transition-state theory on r2SCAN+rVV10 gives HfCl4 adsorbed on a full inhibitor layer of pyridine (bound by pyridine → C5H4N* + H*; 2.0 per nm²) on OH-terminated a-MoO3 (4.1 OH/nm²) as a model for molybdenum native oxide (supercell area of 1.46 nm²) (remark: not checked against measurements; its electronic state is in doubt; one patch of a glass that a learned potential made; with estimated vibrations) an Arrhenius activation energy Ea,des for desorption of the intact molecule, T = 250 °C of 2.01 eV, a log₁₀ of the Arrhenius prefactor for desorption of the intact molecule, in s⁻¹, at 250 °C of 17.8, a decadic logarithm of the molecular desorption rate constant in s⁻¹ at 150 °C of -6.2, a decadic logarithm of the molecular desorption rate constant in s⁻¹ at 250 °C of -1.6 and a decadic logarithm of the molecular desorption rate constant in s⁻¹ at 350 °C of 1.5.

transition-state theory on optB88-vdW//r2SCAN+rVV10 gives (cyclopentadienyl)trimethoxohafnium adsorbed on a full inhibitor layer of acetic acid (bound by AcOH → C2H3O2* + ½ H2; 6.7 per nm²), less one molecule per cell, on clean copper (111) surface (supercell area of 1.48 nm²) (remark: not checked against measurements; with estimated vibrations) an Arrhenius activation energy Ea,des for desorption of the intact molecule, T = 250 °C of 0.83 eV, a decadic logarithm of the molecular desorption rate constant in s⁻¹ at 150 °C of 8.5, a decadic logarithm of the molecular desorption rate constant in s⁻¹ at 250 °C of 10.4 and a decadic logarithm of the molecular desorption rate constant in s⁻¹ at 350 °C of 11.6.

transition-state theory on r2SCAN+rVV10 predicts that TiBr4 adsorbed on a full inhibitor layer of aniline (bound by aniline → C6H6N* + ½ H2; 4.5 per nm²), less one molecule per cell, on bare TiN(100) (1.78 nm² cell) (remark: not checked against measurements; with estimated vibrations) has an Arrhenius activation energy Ea,des for desorption of the intact molecule, T = 400 °C of 0.52 eV, a log₁₀ of the Arrhenius prefactor for desorption of the intact molecule, in s⁻¹, at 400 °C of 16.8, a decadic logarithm of the molecular desorption rate constant in s⁻¹ at 250 °C of 11.8 and a decadic logarithm of the molecular desorption rate constant in s⁻¹ at 400 °C of 12.9.

transition-state theory on r2SCAN+rVV10 gives HfCl4 adsorbed on a full inhibitor layer of 1,2,4-triazole (bound by triazole + OH* → C2H2N3* + H2O; 4.2 per nm²), less one molecule per cell, on amorphous HfO2 with 6.7×10¹⁴ OH/cm² (supercell area of 1.19 nm²) (remark: not checked against measurements; one patch of a glass that a learned potential made; the adsorbed precursor has a lower state, perhaps behind a barrier; with estimated vibrations) an Arrhenius activation energy Ea,des for desorption of the intact molecule, T = 250 °C of 1.38 eV, a log₁₀ of the Arrhenius prefactor for desorption of the intact molecule, in s⁻¹, at 250 °C of 17.5, a decadic logarithm of the molecular desorption rate constant in s⁻¹ at 150 °C of 1.1, a decadic logarithm of the molecular desorption rate constant in s⁻¹ at 250 °C of 4.2 and a decadic logarithm of the molecular desorption rate constant in s⁻¹ at 350 °C of 6.3.

transition-state theory on optB88-vdW//r2SCAN+rVV10 predicts that bis(cyclopentadienyl)dimethylhafnium adsorbed on a full inhibitor layer of acetylacetone (enol) (bound by Hacac → C5H7O2* + ½ H2; 2.5 per nm²) on clean ruthenium (0001) surface (supercell area of 1.57 nm²) (remark: not checked against measurements; with estimated vibrations) has an Arrhenius activation energy Ea,des for desorption of the intact molecule, T = 250 °C of 0.99 eV, a decadic logarithm of the molecular desorption rate constant in s⁻¹ at 150 °C of 6.0, a decadic logarithm of the molecular desorption rate constant in s⁻¹ at 250 °C of 8.3 and a decadic logarithm of the molecular desorption rate constant in s⁻¹ at 350 °C of 9.8.

transition-state theory on ωB97M-V//r2SCAN+rVV10 gives Mo(CO)6 adsorbed on a full inhibitor layer of trimethoxy(phenyl)silane (bound by SiPh(OMe)3 + H* → SiC8H11O2* + CH4O; 1.8 per nm²), less one molecule per cell, on amorphous Al2O3 with 7.2 OH per nm² (1.11 nm² cell) (remark: not checked against measurements; one patch of a glass that a learned potential made; the slab has a lower form; with estimated vibrations) an Arrhenius activation energy Ea,des for desorption of the intact molecule, T = 250 °C of 0.82 eV, a decadic logarithm of the molecular desorption rate constant in s⁻¹ at 150 °C of 7.6, a decadic logarithm of the molecular desorption rate constant in s⁻¹ at 250 °C of 9.5 and a decadic logarithm of the molecular desorption rate constant in s⁻¹ at 350 °C of 10.8.

transition-state theory on ωB97M-V//r2SCAN+rVV10 predicts that tricarbonyl(trimethylenemethane)ruthenium adsorbed on a full inhibitor layer of 1,3-diisopropylimidazol-2-ylidene (bound by IiPr + H* → C9H17N2*; 0.7 per nm²) on amorphous SiO2 with 4.1×10¹⁴ OH/cm² (supercell area of 1.45 nm²) (remark: not checked against measurements; one patch of a glass that a learned potential made; the slab has a lower form; with estimated vibrations) has an Arrhenius activation energy Ea,des for desorption of the intact molecule, T = 250 °C of 0.60 eV, a decadic logarithm of the molecular desorption rate constant in s⁻¹ at 150 °C of 10.4, a decadic logarithm of the molecular desorption rate constant in s⁻¹ at 250 °C of 11.8 and a decadic logarithm of the molecular desorption rate constant in s⁻¹ at 350 °C of 12.7.

transition-state theory on r2SCAN+rVV10 gives MoCl5 adsorbed on a full inhibitor layer of phenylphosphonic acid (bound by PhPO3H2 → PC6H6O3* + ½ H2; 2.0 per nm²) on clean molybdenum (110) surface (supercell area of 1.54 nm²) (remark: not checked against measurements; each molecule is taken to wait as the bound ion; the adsorbed precursor is ionized, so this holds only at about one per cell; with estimated vibrations) an Arrhenius activation energy Ea,des for desorption of the intact molecule, T = 400 °C of 2.70 eV, a log₁₀ of the Arrhenius prefactor for desorption of the intact molecule, in s⁻¹, at 400 °C of 16.8, a decadic logarithm of the molecular desorption rate constant in s⁻¹ at 250 °C of -9.2, a decadic logarithm of the molecular desorption rate constant in s⁻¹ at 400 °C of -3.4 and a decadic logarithm of the molecular desorption rate constant in s⁻¹ at 550 °C of 0.3.